Simulation summary

Calculations on Y6WBi2 in P-62m with r2SCAN+rVV10 yield a cell volume per atom of 28.7 Å3/atom.

With r2SCAN, we obtain for Al₅InLa₅ in P-6m2 a cell volume per atom of 26.6 Å3/atom.

With r2SCAN, we obtain for LiSr4Tl3 in R-3m a cell volume per atom of 34.1 Å3/atom.

Calculations on I₄KLiSr in P2₁/m with r2SCAN+rVV10 yield a cell volume per atom of 38.5 Å3/atom.

Calculations on F₆Hg₃Se₂Zr in P-3m1 with r2SCAN yield a cell volume per atom of 19.4 Å3/atom.

Calculations on BeS₂Zn in Cm with r2SCAN yield a cell volume per atom of 16.9 Å3/atom.

Calculations on HfMoNb₂ in P4/mmm with r2SCAN yield a cell volume per atom of 18.3 Å3/atom.

With r2SCAN, we obtain for Ta6Si5 in Ibam a cell volume per atom of 15.5 Å3/atom.

Calculations on F₅NaPt in C2/c with r2SCAN yield a cell volume per atom of 14.4 Å3/atom.

Calculations on ErRb₃S₆Sm₂ in C2/m with r2SCAN+rVV10 yield a cell volume per atom of 27.6 Å3/atom.

With r2SCAN, we obtain for GeHf in Pnma a cell volume per atom of 18.1 Å3/atom.

Calculations on HoIn₅Rh in P4/mmm with r2SCAN yield a cell volume per atom of 22.6 Å3/atom.